Computed values

Formula & Theory & P-type doping limit above the valence-band top [eV] & N-type doping limit below the conduction-band bottom [eV] \\
\hline
B1 MgO & r2SCAN & 0.13 & 0.51 \\